DFT results

| Formula | Space group | Theory | Result |
|---|---|---|---|
| (310) tetragonal N4 Ti5 surface | I4/m, no. 87 | r²SCAN | surface energy 1.74 J/m² |
| (111) cubic N1 Zn3 Zr3 surface | Fd-3m, no. 227 | r²SCAN | adsorption energy of whole H2 in r2SCAN -0.39 eV |
| rhombohedral O12 Sc6 W1 | R-3, no. 148 | r²SCAN | theoretical least direct gap 3.76 eV |
| (10-12) hexagonal As1 Au1 Sr1 surface | P6_3/mmc, no. 194 | r²SCAN | surface energy 0.70 J/m² |
| monoclinic Lu12 O28 Os1 Ta3 | C2, no. 5 | r²SCAN | shear modulus 91 GPa; Young's modulus 230 GPa |
| (115) tetragonal Pd15 Th1 Y4 surface | P4/mmm, no. 123 | r²SCAN | work function 4.03 eV |
| orthorhombic ordered Mg0.5Cd0.5Se | Pna2_1, no. 33 | r²SCAN+rVV10 | binding energy of a hydrogen-like donor 42.4 meV; orbital radius of a hydrogen-like donor 21.4 Å; static permittivity that screens a point charge 7.9 |
| Sr2Ag3 | Cmcm | r²SCAN | formation energy -0.27 eV per atom |
| orthorhombic Mg1 Nb8 O14 | Pbam, no. 55 | r²SCAN | theoretical band gap 0.47 eV |
| trigonal Al1 C1 N1 Si1 | P3m1, no. 156 | a learned potential, at 300 K with vibrations, on a structure that the potential relaxed and DFT didn't | volume at 300 K with vibrations by a learned potential 10.42 Å³ per atom |
| Ba4YCuW2O12 | P4/mmm | r²SCAN | bulk modulus 130 GPa |
| monoclinic Au1 Bi3 O6 | P2/m, no. 10 | HSE06 with spin-orbit coupling | excess of the least direct gap over the band gap by HSE06 with spin-orbit coupling 0.03 eV; narrowing of HSE06's band gap by spin-orbit coupling -0.01 eV |
| cubic Ag8 In1 Zn4 | P-43m, no. 215 | r²SCAN | net magnetic moment 0.00 μB per atom |
| (10-11) γ-In2Se3 surface | - | r²SCAN | surface energy 0.35 J/m² |
| NaMn(SeO4)2 | C2/m | r²SCAN | density 3.83 g/cm³; energy above competing phases 54 meV/atom; cohesive energy 3.86 eV/atom |
| monoclinic La1 N4 Sr1 | C2, no. 5 | r²SCAN | volume 14.9 Å³ per atom |